Q: What does r²SCAN+rVV10 give for the reaction HfCp(NMe2)3 → C11H22HfN3* + H* (by C-H scission; HfCp(NMe2)3 = (cyclopentadienyl)tris(dimethylamido)hafnium) at a full inhibitor layer of isopropanol (bound by iPrOH → C3H7O* + ½ H2; 4.0 per nm²), less one molecule per cell, on clean W(110) (1.48 nm² of surface per supercell) (remark: not checked against measurements; an unconfirmed saddle)?
A: The ΔE‡ relative to the separated reactants is 0.24 eV, the activation barrier from the adsorbed state is 1.00 eV and the ETS(inhibited) − ETS(uninhibited), each at its best site is 3.45 eV.

Task: estimate the ωB97M(2)//PBE0-D3(BJ) result for the gas-phase reaction Zr(tBu)Cl3 → ZrHCl3 + Me2C=CH2 (remark: not checked against measurements).
Answer: enthalpy of reaction at 298 K 122.3 kJ/mol